Calculations on the aqueous conversion of [WO2(C2H2O3)(OH)2]²⁻ (distorted octahedral, singlet, ligand bound by 1 alcohol O and 1 carboxyl O) to [WO3(C2H2O3)(H2O)]²⁻ (octahedral, singlet, ligand bound by 1 alcohol O and 1 carboxyl O) (balanced by liquid water; ligand, in any protonation state: glycolate) with ωB97M-V/SMD//B3LYP-D4 with no outer waters (remark: not checked against measurements) yield a standard Gibbs energy change at 25 °C of 7.6 kJ mol⁻¹.